Computed values

crystal, symmetry, case, method, remark, result
molybdenum monocarbide, "P-6m2, hexagonal", Ti_i defect, optB86b-vdW on r2SCAN geometries, not checked against measurements; it pushes an atom of Mo off its site, Ti defect formation energy (reference: elemental bulk Ti) 6.95 eV
aluminum nitride, -, "Ca_Al–V_N complex, charge +1, spin 1/2, about Cs symmetry, nucleus: N with 4 Al at 1.85 to 1.93 Å, 1.85 Å from the atom with the most spin, mean of 2 alike", HSE06, -, smallest-magnitude principal value of the ¹⁴N hyperfine tensor 3.88 MHz; principal component of A(¹⁴N) with the second-largest magnitude 3.91 MHz; A(¹⁴N) principal value (largest in magnitude) 7.03 MHz; core-polarization contribution to the ¹⁴N isotropic hyperfine coupling constant -0.87 MHz
4H-SiC, P63mc, "As on Si's site next to F on C's site, 4H polytype, charge +2, on the C site with 4 Si at 1.89 Å and the Si site with 4 C at 1.89 to 1.90 Å, atom: As with 3 C at 1.95 to 1.98 Å, part of the defect", PBEsol ΔSCF on r2SCAN geometries, such values missed their lab check, As 3d BE shift referenced to the arsenic-on-silicon defect with charge +1 -0.99 eV
amorphous In-Ga-Zn-O (In:Ga:Zn = 3:1:2), -, "O atom (neighbours Zn at 1.91 Å (which has 4 O), In at 2.04 Å (5 O), In at 2.11 Å (5 O)), no defects, quench #5, broadening = 1 eV, energy calibrated to expt. ZnO peak", LAK with a full core hole on r2SCAN geometries, such values missed their lab check; a learned potential made the glass, "O K-edge absorption threshold (taken at a cross-section of 0.25 Mb) 531.38 eV; E_centroid (O K-edge XAS, 528–548 eV) 538.49 eV; O K-edge NEXAFS peak position (1st of 3) 532.9 eV; O K-edge NEXAFS peak energy (2nd peak out of 3) 537.5 eV; O K-edge photoabsorption peak location (no. 3 of 3) 543.1 eV"
amorphous In-Zn oxide (In:Zn = 2:1), -, "Zn atom (bonded to 5 O at 2.03 to 2.25 Å) (the lower in coupling of 2 such), defect-free, quenched sample 5", LAK on r2SCAN geometries, such values missed their lab check; a learned potential made the glass, C_Q(⁶⁷Zn) 15.2 MHz
amorphous InZnO_x (In/Zn = 1/3), -, "O atom (bonded to 2 In and 2 Zn at 1.93 to 2.44 Å), quenched structure 6, no defects", r2SCAN with semicore states, such values missed their lab check; a learned potential made the glass, C_Q(¹⁷O) 3.57 MHz
amorphous HfO2 on amorphous In2O3, -, "O vacancy with 2 N in place of 2 O beside it (charge +6; 1.3 Å into the amorphous In2O3 from the interface; nearest its centre are O at 2.1 Å, In at 2.3 Å and O at 2.4 Å) in a stack", PBEsol on HSE06 geometries, atoms' shifts narrowly missed their lab check; one small model of the interface; includes a wider rearrangement of the stack; an unsure alignment; atoms move off their sites, "defect-induced O 1s BE shift in the initial-state approximation (one atom, 2.1 Å from the defect center) 0.39 eV; defect-induced In 3d BE shift in the initial-state approximation (one atom, 2.3 Å from the defect center) 0.71 eV; defect-induced O 1s BE shift in the initial-state approximation (one atom, 2.4 Å from the defect center) 1.06 eV; defect-induced In 3d BE shift in the initial-state approximation (one atom, 2.5 Å from the defect center) 0.51 eV; defect-induced O 1s BE shift in the initial-state approximation (one atom, 2.5 Å from the defect center) 0.65 eV; defect-induced Hf 4f BE shift in the initial-state approximation (one atom, 2.8 Å from the defect center) 0.08 eV"
monoclinic hafnia, -, "Lu_Hf–F_i complex, charge -2, atom: O with 2 Hf at 2.00 to 2.08 Å, 1 Lu at 2.22 Å, 1 F at 2.31 Å and 1 O at 2.43 Å, 2.2 Å from the defect", PBEsol ΔSCF on r2SCAN geometries, such values missed their lab check, O 1s core-level shift relative to the same site in the perfect crystal -1.02 eV; O 1s binding energy minus its site-averaged value in the defect-free lattice -1.26 eV
CH2CCHCCH adsorbed on the Ir(100) surface, -, -, r2SCAN+rVV10//rev-vdW-DF2, the same calculation in rev-vdW-DF2 missed its lab check, adsorption energy ΔE_ads (exothermic negative) -6.42 eV; formation energy relative to CH4(g) and H2(g) 3.92 eV
tungsten diselenide, -, "lattice Se atom given an initial recoil energy, 2H, 3-fold W-coordinated, 168 atoms at 0 K, r2SCAN+rVV10 cell, knock-on direction ~3° off [11-20], 47° off a bond direction, 0.2 Å miss distance to the Se atom 3.3 Å downstream, E_PKA = 29.7 eV, one trajectory", PBEsol on r2SCAN geometries, not checked against measurements, stored energy of the relaxed damage 6.25 eV
α-Al2O3, R-3c, "Re on Al's site, charge +1, spin 3/2, about C3 symmetry, nucleus: O with 3 Al at 1.86 to 2.01 Å and 1 Re at 1.98 Å, 1.98 Å from the atom with the most spin, mean of 3 alike", PBEsol on HSE06 geometries, "the sign means little, as η is near 1", ¹⁷O nuclear quadrupole coupling e²Qq/h 2.53 MHz
transition state of the gas-phase protolysis Mo((CH3)3CN)2Cl2 + CH3OH → Mo((CH3)3CN)2(CH3O)Cl + HCl, -, singlet PES, ωB97X-D3(BJ), -, magnitude of the imaginary vibrational frequency 384 1/cm; net Hirshfeld charge on the first reactant moiety 0.00 e
Cr diffusion along the coincidence-site-lattice interface between Cu(111) and β-Si3N4(0001), -, "9:1 lattice match, 0° rotation, strains of -0.3% and -0.3% in Si3N4", PBEsol, the same calculation in r2SCAN missed its lab check; an idealized interface, energy of the segregated solute minus that at its most stable site in bulk Cu -0.57 eV
BiSbTe3, "P2/m, monoclinic", "Si_Bi defect, ordered alloy, chemical potentials referenced to the elemental phases", r2SCAN+rVV10 with HSE06 band edges, an unsure finite-size correction; not checked against measurements, energy of defect formation with the Fermi level at the gap centre 1.10 eV; favored charge state for the Fermi level at the gap center -1 e
amorphous In-Ga-Zn-O (In:Ga:Zn = 1:1:2), -, "In atom (bonded to 5 O; 2.81 Å from the defect) at an O vacancy holding two H (charge +2; as one H on metal and a hydroxyl; the missing O was bonded to 1 In, 1 Ga and 2 Zn; nearest metals Zn at 2.0 Å, Zn at 2.0 Å, In at 2.2 Å, Ga at 2.4 Å and Zn at 3.4 Å)", r2SCAN, "such values missed their lab check, which had only other elements; a learned potential made the glass", ¹¹⁵In quadrupole coupling C_Q (eQV_zz/h) -289 MHz; quadrupolar asymmetry parameter η_Q 0.17
(CH3)2NNH2(ads) on O-precovered Ru(0001) with an O areal density of 9.8 × 10^14 cm⁻², -, supercell area of 1.02 nm², optB88-vdW//rev-vdW-DF2, the same calculation in rev-vdW-DF2 missed its lab check on clean surfaces, "adsorption energy ΔE_ads (exothermic negative) -2.07 eV; change in adsorbate binding energy from the clean surface (positive = weakened, negative = strengthened) -0.27 eV"
reaction Cu(dmap)2* → Cu(CH3N(CH3)CH2C(CH3)O)(dmap)* + H* on Al-terminated θ-CuAl2(001) precovered with 16.4 H per nm², -, "1.83 nm² cell, dmap: 1-dimethylamino-2-propoxide", harmonic transition-state theory on r2SCAN+rVV10//rev-vdW-DF2, "the same calculation in rev-vdW-DF2 missed its lab check on clean surfaces' barriers; the surface itself rearranges; a bond is so stretched that an adsorbate may be little more than its pieces; the layer rearranges into a higher form than its reference, and a lower one may exist; an adsorbed state may be short-lived; it may split as it lands; the saddle has no imaginary mode on a rigid slab; may include a further rebuilding of the surface; may be too fast, as any rise to the separated fragments isn't counted", log10 of the forward rate constant in s⁻¹ at 200 °C -7.3; log10 of the forward rate constant in s⁻¹ at 300 °C -3.8; log10 of the forward rate constant in s⁻¹ at 400 °C -1.3
a-SiO2 terminated by OH at an areal density of 4.1 nm⁻², -, "band of the Si-O stretch of OH bonded to Hf and Si (mixed with the torsion of OH bonded to Si; 2 modes per cell) at the reacting site before the step O-H* + O-Hf(OH)3* → (O)2Hf(OH)2* + H2O (earlier: HfCl4 binds at O-H and loses Cl as HCl, then H2O replaces the grafted group's Cl with OH, releasing HCl (three times)), 1.5 nm² surface cell", r2SCAN+rVV10, "not checked against measurements; one small patch, and a learned potential made the glass", IR intensity per cell from the dynamic dipole normal to the surface 16 km/mol
reaction RhCl(CO)2* + Al* → Rh(CO)2* + AlCl* on Al/Rh-terminated RhAl(110) precovered with 15.8 Al per nm², -, supercell area of 1.01 nm², harmonic transition-state theory on r2SCAN+rVV10//rev-vdW-DF2, "the same calculation in rev-vdW-DF2 missed its lab check on clean surfaces' barriers; the surface itself rearranges; a bond is so stretched that an adsorbate may be little more than its pieces; an adsorbed state may be short-lived; it may split as it lands; no saddle, as the path falls straight to the products; may be too fast, as any rise to the separated fragments isn't counted", "log10 of the forward rate constant in s⁻¹ at 200 °C, per site at unit coverages 13.0; log10 of the forward rate constant in s⁻¹ at 300 °C, per site at unit coverages 13.1; log10 of the forward rate constant in s⁻¹ at 400 °C, per site at unit coverages 13.1"
"Ge(110), with one H on each top Ge atom, after adsorbing 17.7 O per nm²", -, 1.36 nm² cell, HSE06//r2SCAN+rVV10, "a rebuilt layer, which a real surface needn't reach; r2SCAN+rVV10 missed its lab check on level shifts", valence-band maximum (VBM) of the upper half-slab on the absolute vacuum scale -7.43 eV; conduction band edge of the slab's upper half on the absolute (vacuum) scale -5.04 eV
elementary reaction SiH3CH3* → SiH2CH3* + H* on the Si-terminated (111) surface of C54-phase TiSi2 at a preadsorbed I coverage of 5.9 nm⁻², -, supercell area of 1.36 nm², harmonic transition-state theory on rev-vdW-DF2, "this method missed its lab check on clean surfaces' barriers; the layer has a lower arrangement that the search missed; the layer rearranges into a higher form than its reference, and a lower one may exist", "log10 of the forward rate constant in s⁻¹ at 200 °C 3.6; log10 of the forward rate constant in s⁻¹ at 300 °C 4.8; log10 of the forward rate constant in s⁻¹ at 400 °C 5.7; log₁₀ of the reaction probability per gas-surface collision at 300 °C, without blocking by the layer -7.4"
ZrCl2* + H* → ZrCl* + HCl* on Al-terminated D0₂₃-ZrAl3(110), -, -, rev-vdW-DF2, -, transition-state Zr–Cl bond length for the bond being broken 4.15 Å; forming Cl-H bond distance at the TS 1.32 Å; TS imaginary mode frequency with a frozen slab (absolute value) 20 1/cm; transition-state net Bader charge of the adsorbate 0.42 e; zero-point energy correction to the forward activation energy 0.00 eV
cadmium telluride, "F-43m, cubic", "(111) biaxial tension, equal in-plane strains, zero out-of-plane normal stress", HSE06 on r2SCAN geometries, not checked against measurements; in r2SCAN an instability sets in before the peak, ideal biaxial tensile strength (estimated at the r2SCAN strain of maximum stress) 6.62 GPa
the gas-phase protolysis SiH(CH3)(OCH3)2 + CH3OH → SiH(OCH3)3 + CH4, -, -, transition-state theory with Eckart tunneling on CCSD(T)//ωB97X-D3(BJ), the same calculation in ωB97M-V missed its lab check on rates, log10 of the high-pressure-limit rate constant (cm³ molecule⁻¹ s⁻¹) at 100 °C -37.0; log10 of the high-pressure-limit rate constant (cm³ molecule⁻¹ s⁻¹) at 200 °C -32.5; log10 of the high-pressure-limit rate constant (cm³ molecule⁻¹ s⁻¹) at 300 °C -29.5; log10 of the high-pressure-limit rate constant (cm³ molecule⁻¹ s⁻¹) at 400 °C -27.3
carbon interstitial (C_i) in the vicinity of the SiO2–4H-SiC(1-100) interface, -, "within the a-SiO2 film, 5.1 Å away from interface no. 2, (1 O, 1 Si)-coordinated at net charge +2, (1 O, 2 Si)-coordinated at net charge -2", TASK, one site in one model; includes a wider rearrangement of the stack; its depth differs with its charge; the same calculation in HSE06 missed its lab check, effective correlation energy U_eff at charge state 0 2.78 eV; effective correlation energy U_eff at charge state -1 0.66 eV
BH3 adsorbed on clean cubic TaN(100) (distorted), -, "coverage 0.65 × 10¹⁴ cm⁻², molecular state", RPBE, "the thin slab distorts; the surface is metastable, as it has a lower form", shortest adsorbate–surface B–N distance 1.52 Å
Mo vacancy near the interface of amorphous HfO2 on monolayer MoS2, -, "3.0 Å deep in single-layer MoS2 (interface 1), S-coordinated site, CN = 6", HSE06+D3(BJ), one site in one model; includes a wider rearrangement of the stack; the carrier is trapped on other atoms nearby; not converged with the cell's size; this method missed its lab check; includes rebonding, "vertical +3→+2 CTL above the VBM of 1L MoS2 0.90 eV; E_rel (q: +3 → +2, after the vertical transition) 0.14 eV; vertical +2→+3 CTL above the VBM of 1L MoS2 0.47 eV; E_rel (q: +2 → +3, after the vertical transition) 0.29 eV; ΔQ between the relaxed geometries of charge states +3 and +2 2.5 amu^½ Å"
molybdenum, "Im-3m, cubic", "F-N complex (off-center substitutional F at the Mo site, interstitial N), 108-atom host supercell", PBEsol on rescaled r2SCAN geometries, "not checked against measurements; may include binding to the vacancy beside F; the interaction reaches far, so further shells and periodic images may matter; only an order of magnitude, with no vibrational entropy", log10 of the equilibrium association constant K = [XY]/([X][Y]) in dilute solution at 100 °C (pair and free-solute concentrations per host atom) 25.2; log10 of the equilibrium association constant K = [XY]/([X][Y]) in dilute solution at 400 °C (pair and free-solute concentrations per host atom) 13.7
RhSi thermal ALD with sequential Rh(CH2CHCH2)3 and SiH3Cl pulses on Si-terminated RhSi(011) (MnP-type cell with b < a < c), -, "doses: 10 Pa for 2 s then 100 Pa for 10 s, with 5 s purges", a mean-field microkinetic model on r2SCAN+rVV10//rev-vdW-DF2 (worse than guessing on published processes), "this model missed its lab check; growth from the precursor alone may be false; the precursor already loosens a ligand as it lands; the model has no sink for the precursor's carbon, so any that stays limits growth; some by-products' volatility is assumed; the window has gaps; near this end, the deposit may be partly another silicide or the metal", ALD window start temperature (temperature scan 50 to 400 °C) 100 °C
"aqueous WO2(OH)-OWO2OH + Cl⁻ reaction (W–O cleavage, WO3 cluster model)", -, "with 3 extra explicit water molecules and 1 M etchant, route where the new group first attaches to the metal", ωB97M-V/SMD//B3LYP-D4, "this method missed its lab check; no saddle was found, so a constrained structure stands in for it; includes the metal's uptake of water; the metal may hold too few waters; forms with a further bridge, which can be much lower, were left out", electronic energy of the tungsten–oxygen bond cleavage transition state (TS2) referenced to the infinitely separated reactants -79.2 kJ mol⁻¹
a-InGaZnO4, -, "In atom (bonded to 5 O; to 6 O without the defect; 2.13 Å from the defect) at an O vacancy (charge +2; the missing O was bonded to 3 In; nearest metals In at 2.1 Å, In at 2.2 Å, In at 2.4 Å, Ga at 3.2 Å and In at 3.3 Å)", r2SCAN, "such values missed their lab check, which had only other elements; a learned potential made the glass", ¹¹⁵In quadrupole coupling C_Q (eQV_zz/h) -171 MHz; quadrupolar asymmetry parameter η_Q 0.00
amorphous In-Ga-Zn-O (In:Ga:Zn = 2:3:1), -, "O atom (bonded to 2 In, 1 Ga and 1 Zn; 2.45 Å from the defect) at an O vacancy with one H 2.6 Å away (charge -1; as H on metal; the missing O was bonded to 3 In; the metals nearest to the vacant site are In at 1.5 Å, In at 2.0 Å, In at 2.3 Å, Ga at 3.1 Å and Zn at 3.2 Å)", r2SCAN, "such values missed their lab check; a learned potential made the glass; metals trap two of the electrons, and in HSE06 such forms are almost never as stable as charge +1", C_Q(¹⁷O) 3.98 MHz; quadrupolar asymmetry parameter η_Q 0.63